Calculated properties

With PET-OMat-S (machine-learned potential), we obtain for SrCa5Zn4 (110) (P4/mmm) (film 7.8 angstroms in thickness) a surface energy of 0.46 J/m2. Calculations on PdAu3Cu2In3 (10-10) (P-62m) (film 6.6 angstroms in thickness) with PBEsol yield a surface energy of 1.12 J/m2. Calculations on the (11-20) surface of V2AlN (R-3m) (7.1 Å film) with PET-OMat-S (machine-learned potential) yield a surface energy of 2.15 J/m2. Calculations on YAgSe2 (001) (P-42_1m) (film 4.3 angstroms in thickness) with PBEsol yield a surface energy of 0.31 J/m2. Calculations on Pb4SSeTe2 (010) (Cm) (film 11.0 angstroms in thickness) with vdW-DF3-opt1 (remark: doubtful: it includes the strain energy of another functional's geometry) yield a surface energy of 0.51 J/m2. Calculations on TiZnGa (11-20) (P6_3/mmc) (film 4.2 angstroms in thickness) with r2SCAN yield a surface energy of 1.45 J/m2. Calculations on L21 TiPd2Al (110) (film 19.7 angstroms in thickness) with PBEsol yield a surface energy of 1.66 J/m2. Calculations on Zr2InN (11-20) (R-3m) (film 6.5 angstroms in thickness) with r2SCAN yield a surface energy of 1.67 J/m2. With HSE06, we obtain for the (100) surface of TaIr (Pmma) (6.9 Å film) (remark: doubtful: it includes the strain energy of another functional's geometry) a surface energy of 2.72 J/m2. With GAM, we obtain for the (101) surface of Y5Ru4Ga (P4/mmm) (13.3 Å film) (remark: doubtful: it includes the strain energy of another functional's geometry) a surface energy of 1.96 J/m2. Calculations on BaAg2 (11-20) (P6/mmm) (film 7.2 angstroms in thickness) with PET-MAD-S 1.6 (machine-learned potential) yield a surface energy of 0.65 J/m2. Calculations on Rb2SrSn2Se4 (010) (C2/m) (film 4.2 angstroms in thickness) with PET-OMat-S (machine-learned potential) yield a surface energy of 0.20 J/m2. With r2SCAN, we obtain for the (010) surface of Ag2CdSiS3Te (Cm) (15.7 Å film) a surface energy of 0.35 J/m2. With vdW-DF, we obtain for Y3NiAl3Ge2 (10-10) (P-62m) (film 6.0 angstroms in thickness) (remark: doubtful: it includes the strain energy of another functional's geometry) a surface energy of 1.09 J/m2. Calculations on Ti5CuAl4 (101) (P4/mmm) (film 5.5 angstroms in thickness) with HSE06 (remark: doubtful: it includes the strain energy of another functional's geometry) yield a surface energy of 2.30 J/m2. With PET-OMat-S (machine-learned potential), we obtain for ScAuGa (11-20) (P6_3/mmc) (film 4.4 angstroms in thickness) a surface energy of 1.20 J/m2.